DFT results

formula & case & functional & remark & result \\
\hline
free-standing HfO₂ slab (parent phase: polar orthorhombic Pca21, orientation: (101), cation layers: 8) & polar axis c, with 5 H2O taken up on each face per 36 Å² cell & r²SCAN+rVV10 & not checked against measurements; it may have no barrier to the lower form; only metastable & cation layer 7–8 spacing (numbering from the +P face) 1.860 Å \\
TaF₅/C54-TiSi₂(001) adsorption system with a bare substrate & coverage 0.64 per nm², intact & optB88-vdW & the thin slab distorts; the surface is metastable, as it has a lower form; at best metastable, as a reacted form is lower in r2SCAN+rVV10 & shortest Ta(adsorbate)-Si(surface) bond length 2.64 Å \\
bare Mo(110) & Cl atom (in ClSi; bonded to Si; one of 2 alike) of reacted Si2Cl6 (split into 2 × ClSi (on Mo) and 4 × Cl (on Mo)), coverage 0.89 per nm² & r²SCAN on r²SCAN+rVV10 geometries & other products may be lower & ground-state q_Bader(Cl) -0.75 e; net Bader charge of the core-ionized chlorine atom, core-hole charge included -0.08 e; Bader electron gain ΔN of the adsorbate in response to core ionization (overestimates the transferred charge) 0.94; spread of the Cl 2p3/2 initial-state shifts across like atoms (highest minus lowest) 0.11 eV \\
bixbyite In₂O₃ & In vacancy (VIn), on the In site with 6 O neighbours at a mean 2.18 Å, net spin 1 μB at charge -2 and 0 μB at charge -3, in a metastable form at charge -2 & DD-r²SCAN & one charge is never the lowest (negative U) & total mass-weighted distortion ΔQ (-2/-3) 3.00 amu^½ Å; largest single-atom relaxation between charge states -2 and -3 0.17 Å \\